Calculated properties

crystal	space group	system	method	B–As nearest-neighbour bond length for charge +3 [Å]	B–As nearest-neighbour bond length for charge +1 [Å]	B–Al nearest-neighbour bond length for charge -1 [Å]
InAl3As4	P-43m	interstitial B, an ordered alloy	DD-RSH-CAM	2.20	2.00	2.01